DFT results

Crystal  Symmetry  Case  Functional  Remark  Result
hexagonal GaN  -  Os-for-Ga substitution (Os_Ga), charge +2, spin 1/2, about Cs symmetry, nucleus: Ga with 4 N at 1.92 to 2.01 Å, 3.19 Å from the atom with the most spin  HSE  -  nuclear quadrupole coupling constant (NQCC) of gallium-69 22.0 MHz; EFG asymmetry (Vxx − Vyy)/Vzz 0.40; Voronoi spin population of the atom -0.001 electrons; p-projected spin magnetization within the atom's PAW sphere -0.001 electrons
beta-Ga2O3  C2/m  S-for-O substitution (S_O), charge +1, spin 1/2, on the O site with 3 Ga at a mean 1.91 Å, about C1 symmetry, nucleus: Ga with 4 O at 1.82 to 1.87 Å, 2.98 Å from the atom with the most spin  r2SCAN on HSE06 geometries  this charge is never the stable one  nuclear quadrupole coupling constant (NQCC) of gallium-69 15.5 MHz; Voronoi spin population of the atom -0.004 electrons
α-Al2O3  R-3c  Ga on Al's site next to Zr on Al's site, charge 0, spin 1/2, about C1 symmetry, nucleus: Ga with 6 O at 1.89 to 2.08 Å, part of the defect, 2.85 Å from the atom with the most spin  r2SCAN on HSE06 geometries  this charge is never the stable one  nuclear quadrupole coupling constant (NQCC) of gallium-69 12.9 MHz; Voronoi spin population of the atom 0.002 electrons